Computed values

OSG (SiCOH) with one methyl group per three Si atoms (modeled as Si30C10O55H30), reaction Si-CH3 + HBr → Si-Br + CH4 of one molecule with one Si-CH3 bond, molecule alongside but not yet reacted, at one 1.83 Å bond between the attacked Si (bonded to 3 O, 1 C) and the leaving C (bonded to 3 H, 1 Si, at 110°, 110° and 112° to the bond), selected for its low transition state by r²SCAN+rVV10 (remark: the glass is a bond-switching model) => distance from the attacked Si to the leaving C 1.83 Å, distance from the attacked Si to the molecule's Br 4.18 Å, distance from the molecule's Br to the transferred H 1.43 Å, distance from the leaving C to the transferred H 2.85 Å